Simulation summary

compound	system	method	remark	⁶⁷Zn quadrupole coupling constant (C_Q) [MHz]	electric field gradient asymmetry parameter
amorphous gallium zinc oxide with an atomic Ga:Zn ratio of 1:2	Zn atom (bonded to 4 O and 1 H; to 4 O without the defect; 1.85 Å from the defect) at an O vacancy with one H 2.8 Å away (charge -1; as H on metal; the missing O was bonded to 3 Ga; the metals nearest to the vacant site are Ga at 1.5 Å, Ga at 1.6 Å, Ga at 2.5 Å, Zn at 3.3 Å and Zn at 3.7 Å)	r2SCAN meta-GGA	such values missed their lab check; a learned potential made the glass; metals trap two of the electrons, and in HSE06 such forms are almost never as stable as charge +1	15.6	0.48
amorphous gallium zinc oxide with an atomic Ga:Zn ratio of 1:5	Zn atom (bonded to 4 O at 1.87 to 2.13 Å), defect-free quenched configuration #7	r2SCAN meta-GGA	such values missed their lab check; a learned potential made the glass	25.2	0.42